Simulation summary

formula, space group, functional, result
Heusler Co₂VGa, -, r²SCAN, number of electrons in occupied 4p states per Ga atom 2.8; occupied Ga 4p band center relative to the Fermi level -3.86 eV
ordered NpBr₀.₅Cl₂.₅, No. 6, r2SCAN+rVV10, absolute value of the spin moment μS at the Np site (SOC included) 3.62 Bohr magnetons